Crystal; Space group; Theory; Result; experimental value
tetragonal cadmium telluromolybdate; P4̄2₁m; DFT (r2SCAN); high-frequency dielectric constant ε∞ 4.46; -
lakargiite (calcium zirconate); -; r²SCANh; "high-frequency dielectric constant ε∞ 4.06; frequency of the lowest-lying optic mode at the zone centre 93 cm^-1; highest zone-centre vibrational frequency including the LO shift 782 cm^-1"; -
monoclinic Ba4 Ca1 Cu2 F28 V4; C2; HSE06, on the structure from r²SCAN+U; high-frequency dielectric constant ε∞ 2.38; -
Ca3Al2O6; R-3; PBE0; "high-frequency dielectric constant ε∞ 2.88; frequency of the lowest-lying optic mode at the zone centre -133 cm^-1; highest zone-centre vibrational frequency including the LO shift 947 cm^-1"; -
orthorhombic strontium thiogallate; Cccm; DFT (r2SCAN); "high-frequency dielectric constant ε∞ 4.76; frequency of the lowest-lying optic mode at the zone centre 61 cm^-1; highest zone-centre vibrational frequency including the LO shift 406 cm^-1; average polar-mode frequency ⟨ω⟩ 152 cm^-1"; -
hexagonal Ga1 Lu1 O3; P6₃cm; DFT (r2SCAN); "high-frequency dielectric constant ε∞ 3.97; frequency of the lowest-lying optic mode at the zone centre 76 cm^-1; highest zone-centre vibrational frequency including the LO shift 715 cm^-1"; -
Sm3GaS6; Cmc21; DFT (r2SCAN); "high-frequency dielectric constant ε∞ 6.00; frequency of the lowest-lying optic mode at the zone centre 68 cm^-1; highest zone-centre vibrational frequency including the LO shift 374 cm^-1; average polar-mode frequency ⟨ω⟩ 176 cm^-1"; -
monoclinic lutetium metaphosphate; Cc; DFT (r2SCAN); high-frequency dielectric constant ε∞ 2.51; -
rhombohedral Pb1 Sn1 Te2; R3̄m; DFT (r2SCAN); high-frequency dielectric constant ε∞ 33.37; Pb0.50Sn0.50Te (alloy, NaCl type, Fm-3m): electronic permittivity 39.3 (4.5e+20 carriers per cm³, 300 K, p-type, Drude fit, infrared reflectivity)
cubic La2O3; Ia-3; DFT (r2SCAN); "high-frequency dielectric constant ε∞ 3.99; frequency of the lowest-lying optic mode at the zone centre 76 cm^-1; highest zone-centre vibrational frequency including the LO shift 538 cm^-1; average polar-mode frequency ⟨ω⟩ 243 cm^-1"; La2O3 (P-3m1): electronic permittivity 4 (from refractive index squared)
orthorhombic O5 Y2 Zr1; Pnma; DFT (r2SCAN); "high-frequency dielectric constant ε∞ 4.67; frequency of the lowest-lying optic mode at the zone centre 76 cm^-1; highest zone-centre vibrational frequency including the LO shift 674 cm^-1"; -
rhombohedral aluminum arsenite; R3̄; PBE0; "high-frequency dielectric constant ε∞ 2.78; frequency of the lowest-lying optic mode at the zone centre 191 cm^-1; highest zone-centre vibrational frequency including the LO shift 868 cm^-1"; -